PtCo2NiIrAl5 in Cm
functional: MACE-MPA-0 (machine-learned potential)
remark: doubtful
energy of mixing from PtCo2Ni2Al5 and PtCo2Ir2Al5 in the R3m structure: -0.333 meV/atom

Pt2Co4NiIr3Al10 in Cm
functional: r²SCAN
remark: doubtful: the cell and its end members may not have kept one structure
energy of mixing from PtCo2Ni2Al5 and PtCo2Ir2Al5 in the R3m structure: -24.75 meV/atom